In4Te4SeS (Pc, No. 7) by r²SCAN+rVV10 -> m_h* along the heaviest direction 2.29 m₀, energy separation between the highest and second-highest valence bands at the VBM k-point 0.06 eV, closest approach in energy of the next band to the lowest conduction band in the vicinity of the CBM 0.12 eV, closest approach in energy of the top valence band to the next lower band around the VBM 0.02 eV, energy of the lowest opposite-spin conduction state above the conduction band minimum 0.00 eV, splitting between the spin-up and spin-down valence band maxima 0.00 eV
β-PbO (Pbcm) by r²SCAN -> m_h* along the heaviest direction 7.76 m₀, energy separation between the highest and second-highest valence bands at the VBM k-point 0.25 eV, closest approach in energy of the next band to the lowest conduction band in the vicinity of the CBM 0.00 eV, closest approach in energy of the top valence band to the next lower band around the VBM 0.09 eV
AlGeSbO6 (P312, No. 149) by a calculation of effective masses (r²SCAN on HSE06's structure, without spin-orbit coupling) -> m_h* along the heaviest direction 16.03 m₀, energy separation between the highest and second-highest valence bands at the VBM k-point 0.59 eV, closest approach in energy of the top valence band to the next lower band around the VBM 0.20 eV
2H-plumbous iodide (P-3m1, No. 164) by r²SCAN+rVV10 -> m_h* along the heaviest direction 1.21 m₀, energy separation between the highest and second-highest valence bands at the VBM k-point 0.80 eV, closest approach in energy of the next band to the lowest conduction band in the vicinity of the CBM 0.80 eV, closest approach in energy of the top valence band to the next lower band around the VBM 0.68 eV, limited conduction-band density-of-states mass 0.45 m₀
NaSbSe2 (Fd-3m, No. 227) by r²SCAN -> m_h* along the heaviest direction 1.17 m₀, energy separation between the highest and second-highest valence bands at the VBM k-point 0.00 eV, closest approach in energy of the next band to the lowest conduction band in the vicinity of the CBM 0.59 eV, closest approach in energy of the top valence band to the next lower band around the VBM 0.00 eV, heaviest directional mass among electrons and holes 1.17 m₀
Ag3CuBr4 (Pm-3m) by r²SCAN+rVV10 -> m_h* along the heaviest direction 1.18 m₀, energy separation between the highest and second-highest valence bands at the VBM k-point 0.00 eV, closest approach in energy of the next band to the lowest conduction band in the vicinity of the CBM 0.56 eV, closest approach in energy of the top valence band to the next lower band around the VBM 0.00 eV, heaviest directional mass among electrons and holes 1.18 m₀, greater of the density-of-states masses m_de and m_dh 3.74 m₀
Li2GeTeO6 (R3) by r²SCAN -> m_h* along the heaviest direction 7.60 m₀, energy separation between the highest and second-highest valence bands at the VBM k-point 0.14 eV, closest approach in energy of the next band to the lowest conduction band in the vicinity of the CBM 3.09 eV, closest approach in energy of the top valence band to the next lower band around the VBM 0.01 eV, energy of the lowest opposite-spin conduction state above the conduction band minimum 0.00 eV, splitting between the spin-up and spin-down valence band maxima 0.00 eV
CaHgBr4 (C2/m, No. 12) by r²SCAN+rVV10 -> m_h* along the heaviest direction 5.88 m₀, energy separation between the highest and second-highest valence bands at the VBM k-point 0.08 eV, closest approach in energy of the next band to the lowest conduction band in the vicinity of the CBM 3.01 eV, closest approach in energy of the top valence band to the next lower band around the VBM 0.01 eV, mean in-plane effective mass of electrons m_e* 0.34 m₀